DFT results

formula & system & functional & remark & emission FWHM at 0 K for hole capture in charge state 0 [eV] \\
\hline
baddeleyite-type HfO2 & N–H defect pair (N_i–H_i), net spin moment: 1 μB for charge +1, 0 μB for charge 0, metastable defect configuration for charge 0 & HSE06 & one charge is never the lowest (negative U); the host also self-traps holes; such values missed their lab check & 0.55 \\